At the PBE level, rhombohedral Y2CoAgBi2 [R3m, #160] (remark: doubtful: it includes the strain energy of another functional's geometry) shows a formation energy of -0.43 eV/atom.